DFT results

- FrRb₂Au₃Bi₂ in #166, Bi-site Ge, sublattice concentration 1/8: LAK (remark: doubtful: the moment doesn't fit the electron count, so bands are partly filled on this k-mesh) calculated widest gap near the Fermi level 0.388 eV, calculated gap between filled and empty levels 0.000 eV
- HfTaVC2 in R3m, neutral Ta-on-Hf antisite, 35-atom cell, from the pure elements: optB86b-vdW (remark: doubtful: it includes the strain energy of another functional's geometry) defect formation energy 0.0 eV
- La₂ScIr₄Sb₃ in #21, Ir-site Ag (site 1 of 3), sublattice concentration 1/12: r²SCAN+rVV10 (remark: doubtful: it includes the strain energy of another functional's geometry) substitution energy 0.7 eV
- BaMoO4 in I41/amd, V substituting for Mo, 1 in 8: HSE06 hybrid DFT lattice constant a 8.029 Å, lattice constant c 7.111 Å, mean distance from the doped site to its 4 nearest neighbours 1.699 Å, change in volume per atom -0.310 %